Computed values

LAK with a full core hole on r2SCAN geometries predicts that an O atom (neighbours Zn at 1.97 Å (which has 4 O), Zn at 1.98 Å (4 O), In at 2.06 Å (4 O), In at 2.35 Å (6 O)) in amorphous oxide of In and Zn in the atomic ratio 2:1 (sample 5, generated by quenching, no defect introduced, smeared by 1 eV, energy axis anchored to the peak position measured for ZnO) (remark: such values missed their lab check; a learned potential made the glass) has an oxygen K-edge photoabsorption onset (defined by σ reaching 0.25 Mb) of 531.16 eV, a spectral centroid Ec of the oxygen K-edge absorption in the range 528 to 548 eV of 538.56 eV, an O K-edge NEXAFS peak position (1st of 2) of 535.3 eV and an O K-edge XAS peak position (peak 2 of 2) of 539.0 eV.